Simulation summary

With DFT-LDA, we obtain for a 2D form of monoclinic NiPO3 (C2/m, No. 12) (2 layers thick) (remark: not the ground state) an electron affinity of 6.95 eV.
Calculations on monoclinic ordered Hf0.5Ti0.5GeSi(100) (C2, No. 5) (8.7 Å thick layer) with DFT (PBEsol) yield a surface formation energy of 1.73 J/m^2.
Calculations on orthorhombic Ta3CN2(010) (Amm2, No. 38) (18.3 Å thick layer) with DFT (PBEsol) yield a work function Φ of 4.48 eV.
Calculations on orthorhombic PtNi3Si4 (Pmc21, No. 26) with DFT (PBEsol) yield a density of states N(E) averaged over approximately EF ± 0.4 eV of 0.288 states/eV per atom.
Calculations on ScNbO4 (C2/c) with MACE-MPA-0 (machine-learned potential) yield a B0 of 142 GPa.
With DFT (PBE), we obtain for the (001) surface of rock-salt PbSe (Fm-3m) (9.3 Å film) (remark: doubtful: it includes the strain energy of another functional's geometry) a surface formation energy of 0.21 J/m^2.
Calculations on rhombohedral ordered In0.5Ga0.5As0.5Sb0.5(11-20) (R3m, No. 160) (8.8 Å thick layer) with DFT-LDA (remark: doubtful: it includes the strain energy of another functional's geometry) yield a surface formation energy of 0.64 J/m^2.
Calculations on trigonal ordered CdS0.75Se0.25(11-20) (P3m1, No. 156) (10.6 Å thick layer) with DFT (r2SCAN) yield an ionization energy of 6.20 eV.